formula	space group	method	result
monoclinic Ba2CaAl2P4 (barium calcium aluminum phosphide)	C2/m, no. 12	HSE06	calculated maximum gap around the Fermi energy 1.046 eV; calculated energy separation between the highest filled and lowest empty states 1.046 eV
1T''-Te2V	-	HSE06+D3(BJ)	calculated E_gap 0.00 eV